Computed values

With r²SCAN molecular dynamics, we obtain for the recoil ejection of H from the surface of H-passivated Si(110) (initially one H per top-layer Si) with HCl added at a coverage of 0.8 nm⁻² (kick along the outward normal to the H atom, which has 1 H-Si bond to the surface and is outermost, 1.25 nm² cell at 0 K, one trajectory after a recoil of 3.875 eV) a rise in potential energy 2.08 fs into the simulation of 1.08 eV, a rise in potential energy 4.75 fs into the simulation of 2.48 eV, a rise in potential energy 8.68 fs into the simulation of 3.19 eV and a rise in potential energy 14.18 fs into the simulation of 3.48 eV. Calculations on one impact of a neutral 25 eV Ne atom on pristine W(110) (incident along the normal, on a line that passes 0.87 Å from W at the top and 0.84 Å from W 2.1 Å below the top, slab at 0 K, depths below the host's highest atom, negative above it) with r²SCAN molecular dynamics (remark: one trajectory, not a mean) yield a rise in potential energy 25.1 fs into the simulation of 8.15 eV, a rise in potential energy 30.9 fs into the simulation of 6.45 eV, a rise in potential energy 41.6 fs into the simulation of 2.89 eV, a rise in potential energy 51.4 fs into the simulation of 3.17 eV, a rise in potential energy 56.3 fs into the simulation of 3.59 eV and a rise in potential energy 65.9 fs into the simulation of 3.83 eV. Calculations on the recoil ejection of O from the surface of amorphous Al2O3 with fluorine, reconstructed (kick along the outward normal to the O atom, which has 2 O-Al bonds to the surface and lies 2.28 Å below the highest atom, 1.11 nm² cell at 0 K, one trajectory after a recoil of 10.96 eV) with r²SCAN molecular dynamics (remark: a learned potential made the glass) yield a rise in potential energy 4.78 fs into the simulation of 1.42 eV, a rise in potential energy 10.21 fs into the simulation of 4.37 eV, a rise in potential energy 15.92 fs into the simulation of 6.66 eV, a rise in potential energy 25.48 fs into the simulation of 8.29 eV, a rise in potential energy 38.09 fs into the simulation of 9.28 eV and a rise in potential energy 57.62 fs into the simulation of 9.87 eV. With r²SCAN molecular dynamics, we obtain for one impact of a neutral 25 eV Ar atom on reconstructed adsorbate-free β-Si3N4(0001) (incident along the normal, aimed at a point 0.1 Å from the highest atom, which is N, on a line that passes 0.10 Å from N at the top and 1.47 Å from Si 0.6 Å below the top, slab at 0 K, depths below the host's highest atom, negative above it) (remark: one trajectory, not a mean) a rise in potential energy 359.7 fs into the simulation of 8.31 eV and a rise in potential energy 526.2 fs into the simulation of 3.94 eV. Calculations on the recoil ejection of HfCl from the surface of initially bare amorphous HfO2, then modified (added HCl: 0.8 per nm²) (kick along the outward normal to the group HfCl as a whole, which has 5 Hf-O bonds to the surface and whose Hf lies 2.21 Å below the highest atom, 1.19 nm² cell at 0 K, one trajectory after a recoil of 25.37 eV) with r²SCAN molecular dynamics (remark: may be off, as the trajectory didn't conserve energy well; a learned potential made the glass) yield a rise in potential energy 244.3 fs into the simulation of 16.24 eV, a rise in potential energy 283.3 fs into the simulation of 16.20 eV, a rise in potential energy 322.3 fs into the simulation of 17.34 eV and a rise in potential energy 378.46 fs into the simulation of 18.14 eV. With r²SCAN molecular dynamics, we obtain for the recoil ejection of Si from the surface of non-crystalline SiO2 having 1.4 free OH groups per nm² of surface (kick along the outward normal to the Si atom, which has 4 Si-O bonds to the surface and lies 1.27 Å below the highest atom, 1.45 nm² cell at 0 K, one trajectory after a recoil of 23.43 eV) (remark: a learned potential made the glass) a rise in potential energy 43.38 fs into the simulation of 18.37 eV, a rise in potential energy 55.38 fs into the simulation of 18.82 eV, a rise in potential energy 71.88 fs into the simulation of 19.07 eV and a rise in potential energy 88.38 fs into the simulation of 19.41 eV. Calculations on the recoil ejection of TiH from the surface of initially bare TiN(100), then modified (added H: 1.4 per nm²) (kick along the outward normal to the group TiH as a whole, which has 5 Ti-N bonds to the surface and whose Ti lies 1.75 Å below the highest atom, 0.71 nm² cell at 0 K, one trajectory after a recoil of 8.95 eV) with r²SCAN molecular dynamics yield a rise in potential energy 119.8 fs into the simulation of 7.78 eV and a rise in potential energy 157.3 fs into the simulation of 8.12 eV. Calculations on one impact of a neutral 25 eV Ar atom on bare Cu(100) (incident along the normal, aimed at a point 0.1 Å from the highest Cu atom, on a line that passes 0.10 Å from Cu at the top and 1.69 Å from Cu 1.8 Å below the top, slab at 0 K, depths below the host's highest atom, negative above it) with r²SCAN molecular dynamics (remark: one trajectory, not a mean) yield a rise in potential energy 45.6 fs into the simulation of 7.52 eV, a rise in potential energy 63.2 fs into the simulation of 9.76 eV, a rise in potential energy 79.6 fs into the simulation of 10.50 eV, a rise in potential energy 95.6 fs into the simulation of 11.84 eV, a rise in potential energy 136.8 fs into the simulation of 13.07 eV and a rise in potential energy 513.5 fs into the simulation of 5.77 eV.